Task: estimate the HSE06 ΔSCF on r2SCAN geometries result for a Zn atom (neighbours O at 1.96 and 1.97 Å; H at 1.64 Å; nearest metal Zn at 2.73 Å; 1.47 Å from the defect) at an O vacancy with one H 2.3 Å away (charge -1; as H on metal; the missing O was bonded to 1 In and 2 Zn; the metals nearest to the vacant site are Zn at 1.5 Å, Zn at 1.6 Å, In at 1.8 Å, In at 3.0 Å and In at 3.7 Å) in amorphous In-Zn mixed oxide with a molar In-to-Zn ratio of 5:1 (remark: not checked against measurements; a learned potential made the glass; it may ionize in a larger cell; metals trap two of the electrons, and in HSE06 such forms are almost never as stable as charge +1; without the cell's charged background, about 0.2 eV higher per unit of positive charge).
Answer: core-electron binding energy shift ΔCEBE of Zn 2p from the Zn mean in the defect-free film 0.06 eV

Task: estimate the HSE06 ΔSCF on r2SCAN geometries result for a Zn atom (neighbours O at 1.97, 2.00 and 2.06 Å; H at 1.63 Å; nearest metal Zn at 2.89 Å; 1.63 Å from the defect) at an O vacancy with one H 3.4 Å away (charge -1; as H on metal; the missing O was bonded to 4 Zn; the metals nearest to the vacant site are In at 1.8 Å, Zn at 1.9 Å, Zn at 1.9 Å, Zn at 2.7 Å and Zn at 3.1 Å) in amorphous In-Zn mixed oxide with a molar In-to-Zn ratio of 1:3 (remark: not checked against measurements; a learned potential made the glass; it may ionize in a larger cell; metals trap two of the electrons, and in HSE06 such forms are almost never as stable as charge +1; without the cell's charged background, about 0.2 eV higher per unit of positive charge).
Answer: core-electron binding energy shift ΔCEBE of Zn 2p from the Zn mean in the defect-free film 0.26 eV

Task: estimate the LAK ΔSCF on r2SCAN geometries result for a metal with a share of the trapped electrons at an O vacancy holding one H (charge -1; with two electrons trapped on metals) in amorphous In-Zn mixed oxide with a molar In-to-Zn ratio of 1:5 (remark: not checked against measurements; a learned potential made the glass; without the cell's charged background, about 0.2 eV higher per unit of positive charge; most sites may ionize in a larger cell; some sites include a lasting rearrangement of the glass; most sites are probably less stable than at charge +1).
Answer: average Zn 2p chemical shift for zinc bonded to 2 O (4 sites, relative to the mean zinc binding energy in the defect-free film) 0.31 eV, Zn 2p core-level binding energy shift relative to the Zn average in the defect-free film, averaged over the 4 sites bonded to 2 O and 1 H 0.50 eV and average Zn 2p chemical shift for zinc bonded to 3 O (13 sites, relative to the mean zinc binding energy in the defect-free film) -0.06 eV

Task: estimate the HSE06 ΔSCF on r2SCAN geometries result for a metal with a share of the trapped electrons at an O vacancy (charge 0) in a-InGaZnO (In:Ga:Zn = 2:1:2) (remark: not checked against measurements; a learned potential made the glass; some sites may ionize in a larger cell; some sites include a lasting rearrangement of the glass).
Answer: ΔEB(Zn 2p) relative to the Zn average in the defect-free film (mean of 12 sites where the atom is Zn) 0.05 eV, lowest Zn 2p binding energy shift among 12 Zn sites with respect to the Zn average in the defect-free film -0.31 eV, highest Zn 2p core-level shift among 12 Zn sites, relative to the mean Zn 2p binding energy of the defect-free film 0.52 eV and Zn 2p ΔBE spread (1σ over the 12 selected sites that are Zn) 0.27 eV